Computed values

- melt-quenched amorphous InGaZnO4 (quench rate 270 K/ps), In atom (bonded to 6 O; 3.85 Å from the defect) at interstitial H (charge +1; as a hydroxyl; nearest metals Zn at 2.6 Å, Ga at 2.7 Å, In at 2.7 Å, Zn at 2.7 Å and Zn at 2.8 Å): LAK on r²SCAN geometries (remark: such values missed their lab check, which had only other elements; a learned potential made the glass; the sign means little, as η is near 1) quadrupole coupling C_Q of ¹¹⁵In 146 MHz